Calculated properties

H interstitial in the interfacial region of Al2O3 on In-terminated (001) InAs, 4.5 Å into the amorphous Al2O3 from interface 2, the lower cation-terminated (001) face of InAs against Al2O3, bonded to 1 O at charge +1, bonded to 2 Al at charge -1 / hybrid DFT (HSE06) (remark: one site in one model; one charge is only metastable; includes a wider rearrangement of the stack; not converged with the cell's size; its depth differs with its charge; this method missed its lab check) / (+1/-1) charge transition level above the VBM of InAs: 1.92 eV / CTL (+1/-1) depth below the InAs CBM: -1.68 eV / trap energy ET − EV for the +1/-1 transition, with respect to the a-Al2O3 valence band: 3.96 eV / (+1/-1) charge transition level below the CBM of amorphous Al2O3: 1.48 eV
In substituting for As near the interface between HfO2 and In-terminated InAs(001), 1.1 Å into the InAs from interface 2, the lower cation-terminated (001) face of InAs against HfO2, at a site bonded to 4 In / HISS (remark: one site in one model; a metastable level in HSE06; includes a wider rearrangement of the stack; not converged with the cell's size; the same calculation in HSE06 missed its lab check) / (+3/+2) charge transition level above the VBM of InAs: 0.06 eV